Simulation summary

HISS gives V_N near the Si$_{3}$N$_{4}$/Al$_{0.25}$Ga$_{0.75}$N interface on the polar faces of Al$_{0.25}$Ga$_{0.75}$N (5.8 Å into the Al0.25Ga0.75N from interface 2, the N face, (000-1), of Al0.25Ga0.75N against Si3N4, total charge +2, reaction: H in the N vacancy → the vacancy + H on a nearby anion) (remark: one path at one site in one model; not checked against measurements) a forward barrier of 2.51 eV. r²SCAN+rVV10 gives near-interface O vacancy in SiO$_{2}$/Si(110) (5.0 Å into the amorphous SiO2 from interface 1, total charge 0, reaction: Si-Si + H2 → Si-H + H-Si) (remark: one path at one site in one model; not checked against measurements) a forward barrier of 2.04 eV, a reverse barrier of 2.55 eV and a reaction energy (final less initial state) of -0.52 eV.